First-principles data

Task: estimate the PBEsol result for Hf2Mn3Fe (space group R-3m) (+2.25% biaxial strain in the (10-10) plane) (remark: doubtful).
Answer: energy relative to the unstrained structure 12.47 meV/atom